Crystal & Space group & System & Theory & Cleavage energy Ecl [J/m²] \\
\hline
1T-HfSe2 & P-3m1 & sheet, 1 layer & PET-OMAD-S+D3(BJ) (machine-learned potential) & 0.7 \\
tantalum(IV) selenide & P6₃/mmc, hexagonal & two-dimensional crystal, number of layers: 2 & PBE+D3(BJ) & 0.6 \\
ε-gallium monoselenide & - & two-dimensional crystal, number of layers: 2 & PBE+D3(BJ) & 0.3 \\
SnZnTe₂ & R3m, rhombohedral & two-dimensional crystal, number of layers: 2 & MACE-MPA-0+D3(BJ) (machine-learned potential) & 0.4 \\
CuGaI4 & C2/m & sheet, 2 layers & DFT (LDA) & 0.1 \\
ordered Hf₀.₅Zr₀.₅SSe & P2/m, monoclinic & two-dimensional crystal, number of layers: 2 & PBE+D3(BJ) & 0.4 \\
beta-indium(II) selenide & - & two-dimensional crystal, number of layers: 3 & SevenNet-0+D3(BJ) (machine-learned potential) & 0.3 \\
ordered MoS₁.₅Se₀.₅ & C2/m, monoclinic & two-dimensional crystal, number of layers: 3 & PET-OMat-S+D3(BJ) (machine-learned potential) & 0.5 \\
WSSe & R3m, rhombohedral & two-dimensional crystal, number of layers: 2 & PBE+D3(BJ) & 0.6 \\
SnO & Pmn21 & sheet, 1 layer & r2SCAN+rVV10 & 0.4 \\
Si₂CO₂ & I-4m2, tetragonal & two-dimensional crystal, number of layers: 3 & revPBE+D3(BJ) & 0.5 \\
TiSnSe₄ & Pmn2₁, orthorhombic & two-dimensional crystal, number of layers: 4 & rVV10 & 0.4 \\
BiSbTe₃ & R3m, rhombohedral & two-dimensional crystal, number of layers: 2 & r2SCAN+D4 & 0.3 \\
Hf₂ZrSe₆ & C2/m, monoclinic & two-dimensional crystal, number of layers: 2 & PBE+D3(BJ) & 0.5 \\
SnSeS & P1, triclinic & two-dimensional crystal, 1 layer thick & PBE+D3(BJ) & 0.3 \\
alpha-titanous chloride & - & two-dimensional crystal, number of layers: 2 & rev-vdW-DF2 & 0.2 \\